Calculated properties

[vdW-DF2] antiperovskite Sr3PbO (Pm-3m), -2% biaxial strain in the (110) plane: calculated band gap = 0.00 eV
[evGW@r²SCAN] GaScIn2N4 (Cmmm): calculated band gap = 1.84 eV
[HSE12s] TaIrRhIn (I-4m2), on the lattice of ZrIrRhIn: calculated band gap = 0.00 eV
[GW (G0W0 from r²SCAN)] Ca3NP (P63/mmc): calculated band gap = 1.37 eV
[DFT (r2SCAN)] ZrSiN2O (Cc): calculated band gap = 3.81 eV
[HISS] ZrNbGe2Sb2 (P4mm): calculated band gap = 0.00 eV
[HISS] Mg2ZnCu2O5 (Imm2), lattice fixed to that of Mg2ZnCd2O5 (remark: doubtful): calculated band gap = 2.96 eV
[vdW-DF3-opt1] Mg2ZnIn (Cmmm), lattice fixed to that of Mg2AuIn: calculated band gap = 0.00 eV